Calculated properties

Formula  Space group  System  Method  Remark  Result
AgCu₉  Pmmm, No. 47  (110)-oriented surface, film thickness 8.3 Å  r2SCAN+rVV10  -  calculated bandgap energy 0.0 eV
VMo  Fd-3m  neutral Mo vacancy, 32-atom cell  DFT-PBEsol  -  DOS near EF (about ±0.4 eV) 0.977 states/eV per atom
ScZrCoSi2  C2/m  -  DFT (LDA)  -  calculated bandgap energy 0.0 eV
Ba3SrSe3Te  Pmmm  -  DFT-HSE06  doubtful: it includes the strain energy of another functional's geometry  E_mix (ref. Ba₄Se₃Te and Sr₄Se₃Te, both Pmmm) 12.56 meV/atom
Ru3Pt4NiAl4  Cm  -  DFT-r2SCAN  -  cell length a 6.798 Å; b lattice parameter 3.920 Å; c lattice constant 15.20 Å
Mg₄Zn₁₁FeSe₈Te₈  P3m1, No. 156  -  DFT-PBEsol  -  largest local spin magnetic moment μ_spin 3.138 μ_B
dimanganese boride  I4/mcm, No. 140  (100)-oriented surface, film thickness 10.0 Å  DFT-PBEsol  doubtful  DOS near EF (about ±0.2 eV) 0.837 states/eV per atom; degree of spin polarisation around EF -14.28 %; largest local spin magnetic moment μ_spin 2.673 μ_B
Hg₃STe₂  Imm2, No. 44  (010)-oriented surface, film thickness 20.1 Å  PET-MAD-S 1.6 (machine-learned potential)  -  surface energy 0.2 J/m2